Calculated properties

AgBi$_2$FO$_3$ (#11), magnesium-for-silver substitution ($\mathrm{Mg_{Ag}}$), substitution level 1/4
functional: MACE-MPA-0 (machine-learned potential)
substitutional energy: -3.58 eV

OSe$_3$Te (#1), iodine-for-selenium substitution ($\mathrm{I_{Se}}$) (site 4 of 6), substitution level 1/18
functional: TM
remark: doubtful: it includes the strain energy of another functional's geometry
substitutional energy: 0.27 eV

Ni$_2$O$_6$SbSc (#146), vanadium-for-nickel substitution (site 2 of 2), substitution level 1/8
functional: HSE06
theoretical max. energy gap near E$_F$: 2.406 eV
theoretical energy gap between occupied and unoccupied states: 1.872 eV
total spin moment m$_s$ of the cell: 1 μB
largest local magnetic moment (spin contribution): 2.544 μB

AsBiRh$_2$(100) surface (#14), 7.6 Å thick
functional: WC
remark: doubtful: it includes the strain energy of another functional's geometry
E$_{surf}$: 0.75 J/m²

Ca$_2$Se$_4$Sn(010) surface (#55), 17.5 Å thick
functional: TASK
electron affinity (EA): 4.11 eV

PTeY$_2$ (#194)
functional: PET-OMat-S (machine-learned potential)
cell volume per atom: 25.9 A^3/atom

wurtzite ZnTe (P63mc), Au substituting for Zn, 1 in 18
functional: r2SCAN+SOC
remark: doubtful: it includes the strain energy of another functional's geometry
substitutional energy: 1.51 eV

LaCu2P2, (10-11) film, about 12 Å thick (on the ordered crystal's own axes), with Hf for the outermost La
functional: HSE06
E$_{vac}$ − E$_F$: 5.19 eV

As$_2$CaCu$_6$ (#123)
functional: r2SCAN
density of states within about 0.4 eV of the Fermi energy: 0.313 states/eV per atom

Co$_2$Y$_2$Zn (#71)
functional: PET-OMat-S (machine-learned potential)
lowest ω$_{opt}$(Γ) (< 0 if imaginary): 118.8 cm⁻¹

ZnSiO3 (R3m)
functional: evGW@r2SCAN
theoretical max. energy gap near E$_F$: 5.269 eV
theoretical energy gap between occupied and unoccupied states: 5.269 eV

GaIr$_3$La$_2$ (#166), neutral lanthanum monovacancy ($\mathrm{V_{La}}$), relative to the pure elements, supercell of 24 atoms
functional: r2SCAN+rVV10
formation energy E$_f$: 2.56 eV

Hf2VTe6 (C2/m), sheet, 1 layer
functional: rVV10
ΔH$_f$: -0.45 eV per atom

BaLa2Co (P-3m1)
functional: r2SCAN
cell volume per atom: 37.0 A^3/atom

Au$_4$Ga$_3$Sn$_3$ (#156), neutral gold monovacancy ($\mathrm{V_{Au}}$) (site 1 of 4), simulation box of 40 atoms
functional: rVV10
density of states within about 0.4 eV of the Fermi energy: 0.377 states/eV per atom

C$_2$CoLa (#9), nickel-for-cobalt substitution ($\mathrm{Ni_{Co}}$), substitution level 1/8
functional: r2SCAN+rVV10
substitutional energy: -0.23 eV